First-principles data

[r2SCAN] RuZrCu₂O₆ (Pmn2₁): calculated band-gap energy = 0.39 eV
[r2SCAN] Cr₆Si₅ (Ibam): density = 5.57 g/cc, cohesive energy per atom = 4.23 eV atom⁻¹, D(EF) = 0.428 per eV per atom